Computed values

NbSSe (P3m1, trigonal) by LDA (VWN) => N(E) within ~0.4 eV of EF 0.728 states/eV per atom
RbK2YI6 (R-3, rhombohedral) by PET-OMat-S (machine-learned potential) => polycrystalline shear modulus in the Voigt-Reuss-Hill approximation 4.97 GPa, isotropic Young's modulus in the Voigt–Reuss–Hill (VRH) scheme 12.71 GPa, second-order elastic constant C11 14.99 GPa, second-order elastic constant C12 8.32 GPa, second-order elastic constant C13 5.78 GPa, second-order elastic constant C33 16.65 GPa